Simulation summary

Calculations on the reaction O-SiH3* + MeOH → O-SiH2(OMe)* + H2 (co-reactant's ligand exchange; following O-H* + SiH3(NiPr2) → O-SiH3* + HNiPr2; the grafted Si is bonded to one O of the surface) on α-cristobalite SiO2(101) with a single-silanol surface concentration of 4.9 × 10¹⁴ cm⁻² (lateral cell size 1.63 nm²) with transition-state theory on RPBE//r²SCAN+rVV10 (remark: r2SCAN+rVV10 missed its lab check on barriers; a higher saddle may lie on the way) yield a log10(k/s⁻¹) from the adsorbed state at 300 °C of -1.7 and a log10(k/s⁻¹) from the adsorbed state at 400 °C of 0.0.